{"formula": "MnRhNiAl", "sg": "#47", "case": "lattice parameters set to MnRhNiGa values", "xc": "DFT-PBEsol", "μ_orb of the most magnetic element [μB]": 0.016}
{"formula": "FeGa4", "sg": "P4/mmm", "xc": "DFT-PBEsol", "net magnetic moment μ [μ_B/atom]": 0.29}
{"formula": "La3Cu4Si4", "sg": "#217", "xc": "DFT-r2SCAN", "remark": "doubtful: this method may have relaxed the cell to another structure than the given one", "average volume per atom [Å³/atom]": 19.5}
{"formula": "Ag2MnSiS4", "sg": "#121", "case": "UUD spin structure", "xc": "DFT (LDA)", "largest atomic spin magnetic moment [μB]": 4.269, "relative total energy (ferromagnetic start = 0) [meV per Mn atom]": -21.45}